Simulation summary

PBEsol predicts that H at the bcc Mo Σ19 (116)[1-10] symmetric tilt boundary (one segregated atom for every 0.61 nm² of boundary) (remark: the same calculation in r2SCAN missed its lab check) has a solute trapping energy at the most stable trap site relative to an interstitial site in bulk Mo, negative if trapped of -0.94 eV.